Task: estimate the PBE0-D3(BJ)//ωB97X-D3(BJ) result for the gas-phase protolysis RuCp2 + HCOOH → Ru(HCOO)Cp + CpH (remark: the same calculation in ωB97M-V missed its lab check on activation energies; the saddle lies below the separated products).
Answer: singlet TS enthalpy relative to isolated reactants (T = 298 K) 183.4 kJ/mol

Q: What does ωB97M-V//ωB97X-D3(BJ) give for the gas-phase reaction Si(CH3)3(NHSi(CH3)3) + Si(O)(OSiH3)3 → Si(CH2)(CH3)2(NHSi(CH3)3) + Si(OH)(OSiH3)3 (second reactant: a molecular model of a non-bridging oxygen, which is an Si-O radical; surface modeled: silica) (remark: not checked against measurements)?
A: The enthalpic barrier at 298 K from infinitely separated reactants along the doublet reaction path is -26.3 kJ/mol.

Q: What does ωB97M(2)//PBE0-D3(BJ) give for the gas-phase reaction Si(nPr)(OMe)3 + NH3 → Si(nPr)(NH2)(OMe)2 + MeOH (remark: not checked against measurements; the barrier from the reactants' complex may be much higher)?
A: The single-step enthalpy barrier at 298 K from separated reactants is 123.9 kJ/mol.

Q: What does PBE0-D3(BJ) give for the gas-phase reaction Ge(NEt2)2 → GeH(NEt2) + EtN=CHMe (remark: not checked against measurements)?
A: The enthalpy of activation at 298 K (one step) is 127.8 kJ/mol and the entropy of activation at 298 K and 1 bar (one step) is 1 J/(mol K).

Q: What does optB88-vdW//PBE0-D3(BJ) give for the gas-phase reaction Al(CH3CH(CH2)CH3)2Br → Al(CH3CH(CH2)CH3)(CH3)Br + CH3CHCH2 (remark: the same calculation in ωB97M-V missed its lab check on main-group barriers)?
A: The activation enthalpy at 298 K (one step) is 128.7 kJ/mol.

Q: What does PBE0-D3(BJ) give for the gas-phase reaction Al(CH3CH(CH2)CH3)F2 → Al(CH3)F2 + CH3CHCH2 (remark: the same calculation in ωB97M-V missed its lab check on main-group barriers)?
A: The activation enthalpy at 298 K (one step) is 148.4 kJ/mol and the activation entropy at 298 K and 1 bar (one step) is -5 J/(mol K).

Task: estimate the rev-vdW-DF2//PBE0-D3(BJ) result for the gas-phase reaction Zr(N(CH3)2)4 → Zr(CH3NCH2)(N(CH3)2)2 + HN(CH3)2 (remark: the same calculation in ωB97M-V missed its lab check on main-group barriers; the saddle lies below the separated products).
Answer: activation enthalpy at 298 K (one step) 130.3 kJ/mol

Task: estimate the r2SCAN-D4//PBE0-D3(BJ) result for the gas-phase reaction (CH3)3CNH2 → CH3C(CH2)CH3 + NH3 (remark: the same calculation in ωB97M-V missed its lab check on main-group barriers).
Answer: activation enthalpy at 298 K (one step) 276.9 kJ/mol

Q: What does CCSD(T)//ωB97X-D3(BJ) give for GaF₃ + SiH₂Cl₂ → GaHF₂ + SiHCl₂F (gas-phase ligand exchange) (remark: not checked against measurements; its basis overbinds saddles with such heavy atoms, so the barrier is probably too low)?
A: The singlet TS enthalpy relative to isolated reactants (T = 298 K) is 8.0 kJ/mol.

Task: estimate the r2SCAN-D4//PBE0-D3(BJ) result for the gas-phase reaction Ta(NEt2)5 + H2S → Ta(NEt2)4(SH) + HNEt2 (remark: not checked against measurements; the barrier from the reactants' complex may be much higher).
Answer: single-step enthalpy barrier at 298 K from separated reactants 23.8 kJ/mol

Task: estimate the ωB97M(2)//PBE0-D3(BJ) result for the gas-phase reaction WO2I2 + SiH4 → WO2HI + SiH3I (remark: not checked against measurements).
Answer: single-step enthalpy barrier at 298 K from separated reactants 114.7 kJ/mol

Q: What does r2SCAN-D4//PBE0-D3(BJ) give for the gas-phase reaction B(OMe)3 + H2S → B(OMe)2(SH) + MeOH (remark: not checked against measurements; the barrier from the reactants' complex may be much higher)?
A: The single-step enthalpy barrier at 298 K from separated reactants is 100.4 kJ/mol.

Task: estimate the PBE0-D3(BJ)//ωB97M-V result for the gas-phase reaction InH2(iPr) → InH + C3H8 (remark: not checked against measurements; a structure keeps a stray imaginary mode; a lower saddle may have been missed).
Answer: enthalpy of activation at 298 K (one step) 212.4 kJ/mol

Task: estimate the RPBE//PBE0-D3(BJ) result for the gas-phase reaction Al(N(CH3)2)2(EtCp) → Al(cyclo[C(CH2CH2)CHCHCHCH])(N(CH3)2) + HN(CH3)2 (remark: the same calculation in ωB97M-V missed its lab check on main-group barriers; a bond opens before this saddle, over an unknown barrier).
Answer: activation enthalpy at 298 K (one step) 131.6 kJ/mol

Task: estimate the CCSD(T)//ωB97X-D3(BJ) result for the gas-phase ligand exchange SiH3N(CH3)2 + SiH2I2 → SiH3I + SiH2IN(CH3)2 (remark: not checked against measurements; its basis overbinds saddles with such heavy atoms, so the barrier is probably too low).
Answer: singlet TS enthalpy relative to isolated reactants (T = 298 K) 44.8 kJ/mol

Task: estimate the PBE0-D3(BJ) result for the gas-phase reaction Si(NMe2)3(OtBu) → Si(NMe2)3(OH) + Me2C=CH2 (remark: not checked against measurements).
Answer: enthalpy of activation at 298 K (one step) 229.8 kJ/mol and entropy of activation at 298 K and 1 bar (one step) 18 J/(mol K)